Computed values

Sn4Ge7Si (P3m1), -3% biaxial strain in the (0001) plane by HSE -> average volume per atom 25.3 Å³/atom
CuZn$_{3}$Te$_{4}$ (P$\bar{4}$3m, no. 215) by HSE -> average volume per atom 28.0 Å³/atom
HgPbZn3S3Te2 (Cm) by HSE -> average volume per atom 26.8 Å³/atom
Na$_{2}$MgSnSe$_{4}$ (I$\bar{4}$, no. 82), at 1 GPa by r²SCAN -> average volume per atom 27.8 Å³/atom